[ωB97M-V/C-PCM//B3LYP-D4] scission of the boron–oxygen bond of B(OH)F-OSi(OH)3, a cluster model of borosilicate glass, by HF plus HCl in water, 3 further explicit waters, etchant at 1 mol/L, its parts already together, associative path (remark: this method missed its lab check; no saddle was found, so a constrained structure stands in for it): Gibbs energy ΔG at 25 °C of transition state 3 (boron–oxygen bond cleavage accompanied by hydrogen transfer) referenced to infinitely separated reactants = 18.1 kJ mol⁻¹
[LC-ωPBE-D3(BJ)/SMD//B3LYP-D4] Sn–O bond cleavage by F⁻ in the tin silicate cluster model SnF3-OSi(OH)3 in aqueous solution, 3 further explicit waters, etchant at 1 mol/L, a path on which the metal first binds the new group (remark: this method missed its lab check; no saddle was found, so a constrained structure stands in for it; includes the metal's uptake of water; the metal may hold too few waters; forms with a further bridge, which can be much lower, were left out): ΔG(TS3, Sn–O cleavage) vs. separated reactants at 25 °C = -87.7 kJ mol⁻¹
[r²SCAN-D4/SMD//B3LYP-D4] aqueous Si(OSiH3)F2-OSiH3 + HF2⁻ reaction (Si–O cleavage, SiO2 cluster model), 6 further explicit waters, etchant at 1 mol/L, associative path (remark: this method missed its lab check; in ωB97M-V/SMD it lies below a neighboring minimum, so is no barrier from that side): Gibbs free energy of TS3 (H transfer) relative to the separated reactants at 25 °C = -7.7 kJ mol⁻¹
[ωB97M-V/C-PCM//B3LYP-D4] aqueous SiF3-NHBH2 + HF + H3O⁺ reaction (Si–N cleavage, SiBN cluster model), 3 further explicit waters, etchant at 1 mol/L, its parts already together, associative path (remark: this method missed its lab check; in ωB97M-V/SMD it lies below a neighboring minimum, so is no barrier from that side): ΔG(TS3, Si–N cleavage) vs. separated reactants at 25 °C = 14.2 kJ mol⁻¹
[PBE0-D3(BJ)/SMD//B3LYP-D4] breaking of the Ta–O bond in the Ta2O5 model compound TaO(OH)2-OTaO(OH)2 by ethanoic acid under aqueous conditions, 3 further explicit waters, etchant at 1 mol/L, a path on which the metal first binds the new group (remark: this method missed its lab check; in ωB97M-V/SMD it lies below a neighboring minimum, so is no barrier from that side; includes the metal's uptake of water; the metal may hold too few waters; forms with a further bridge, which can be much lower, were left out): Gibbs free energy of TS3 (H transfer) relative to the separated reactants at 25 °C = -42.7 kJ mol⁻¹
[r²SCAN-D4/SMD//B3LYP-D4] the aqueous cleavage of the Si-O bond of Si(OH)3-OH by H2PO4⁻, 3 further explicit waters, etchant at 1 mol/L, associative path (remark: this method missed its lab check): ΔG(TS3, Si–O cleavage) vs. separated reactants at 25 °C = 49.4 kJ mol⁻¹
[ωB97M-V/C-PCM//B3LYP-D4] aqueous cleavage of the Si-N bond of Si(OSi(OH)3)(OH)2-NHSiH3 (a cluster model of nitride with silica on it) by F⁻ with NH4⁺, 3 further explicit waters, etchant at 1 mol/L, its parts already together, associative path (remark: this method missed its lab check; in ωB97M-V/SMD it lies below a neighboring minimum, so is no barrier from that side): Gibbs free energy of TS3 (H transfer) relative to the separated reactants at 25 °C = 20.2 kJ mol⁻¹, Gibbs free energy change at 25 °C on going from the separated reactants to transition state 4 (breaking of the Si-N bond) = 26.2 kJ mol⁻¹
[LC-ωPBE-D3(BJ)/SMD//B3LYP-D4] aqueous SiF3-OSiH3 + HF reaction (Si–O cleavage, SiO2 cluster model), 1 further explicit water, etchant at 1 mol/L, associative path (remark: this method missed its lab check; no saddle was found, so a constrained structure stands in for it): ΔG(TS3, Si–O cleavage) vs. separated reactants at 25 °C = 42.2 kJ mol⁻¹
[PBE0-D3(BJ)/SMD//B3LYP-D4] the aqueous cleavage of the Si-N bond of Si(NHSiH3)2(NH2)-NH2 (a cluster model of silicon nitride) by HO2⁻ (keeping its O-O bond), 3 further explicit waters, etchant at 1 mol/L, associative path (remark: this method missed its lab check; in ωB97M-V/SMD it lies below a neighboring minimum, so is no barrier from that side): ΔG(TS3, Si–N cleavage) vs. separated reactants at 25 °C = 21.4 kJ mol⁻¹
[PBE0-D3(BJ)/SMD//B3LYP-D4] the aqueous cleavage of the Sn-O bond of Sn(OH)3-OSn(OH)3 (a cluster model of SnO2) by HO2⁻ (keeping its O-O bond), 3 further explicit waters, etchant at 1 mol/L, a path on which the metal first binds the new group (remark: this method missed its lab check; no saddle was found, so a constrained structure stands in for it; includes the metal's uptake of water; the metal may hold too few waters; forms with a further bridge, which can be much lower, were left out): ΔG(TS3, Sn–O cleavage) vs. separated reactants at 25 °C = -86.1 kJ mol⁻¹
[LC-ωPBE-D3(BJ)/SMD//B3LYP-D4] aqueous-phase hydrolysis of the Si-Ge linkage by water in the Si(GeH3)(OH)2-GeH3 cluster representing SiGe, 4 further explicit waters, in pure water, associative path (remark: this method missed its lab check; in ωB97M-V/SMD it lies below a neighboring minimum, so is no barrier from that side): Gibbs free energy of TS3 (H transfer) relative to the separated reactants at 25 °C = 60.2 kJ mol⁻¹
[PBE0-D3(BJ)/SMD//B3LYP-D4] wet chemical oxidation of the Al-N bond in AlN (cluster model Al(OH)2(H2O)-NH2) by aqueous Br2, 3 further explicit waters, etchant at 1 mol/L, multistep oxidation (remark: this method missed its lab check; a structure keeps a stray imaginary mode; includes the metal's uptake of water; the metal may hold too few waters): ΔG(TS3, Al–N cleavage) vs. separated reactants at 25 °C = 27.5 kJ mol⁻¹
[DLPNO-CCSD(T)/CBS//B3LYP-D4 plus ωB97M-V/SMD solvation] Al–O bond cleavage in the aluminum silicate cluster model Al(OH)2(H2O)–OSi(OH)3 by aqueous H2O2 with the reagent's O–O bond left intact, 3 further explicit waters, etchant at 1 mol/L, a path on which the metal first binds the new group (remark: this method missed its lab check; includes the metal's uptake of water; the metal may hold too few waters; forms with a further bridge, which can be much lower, were left out): Gibbs free energy of TS3 (H transfer) relative to the separated reactants at 25 °C = 49.0 kJ mol⁻¹
[r²SCAN-D4/SMD//B3LYP-D4] aqueous Ga(OH)2(H2O)-PH2 + H3PO4 reaction (Ga–P cleavage, GaP cluster model), 1 further explicit water, etchant at 1 mol/L, a path on which the metal first binds the new group (remark: this method missed its lab check; in ωB97M-V/SMD it lies below a neighboring minimum, so is no barrier from that side; includes the metal's uptake of water; the metal may hold too few waters): ΔG(TS3, Ga–P cleavage) vs. separated reactants at 25 °C = -35.0 kJ mol⁻¹
[r²SCAN-D4/SMD//B3LYP-D4] breaking of the Ti-O bond by HCl(aq) in titanium silicate modeled as the cluster Ti(OH)3-OSi(OH)3, 3 further explicit waters, etchant at 1 mol/L, its parts already together, a path on which the metal first binds the new group (remark: this method missed its lab check; the vibrations don't confirm a saddle; includes the metal's uptake of water; the metal may hold too few waters; forms with a further bridge, which can be much lower, were left out): ΔG(TS3, Ti–O cleavage) vs. separated reactants at 25 °C = 8.2 kJ mol⁻¹
[PBE0-D3(BJ)/SMD//B3LYP-D4] aqueous cleavage of the Si-O bond of Si(OH)2-O in the ring Si(OH)2O(SiH2O)4 (a cluster model of SiO2) by two HF, 3 further explicit waters, etchant at 1 mol/L, its parts already together, associative path (remark: this method missed its lab check; in ωB97M-V/SMD it lies below a neighboring minimum, so is no barrier from that side; a structure keeps a stray imaginary mode): ΔG(TS3, Si–O cleavage) vs. separated reactants at 25 °C = 44.4 kJ mol⁻¹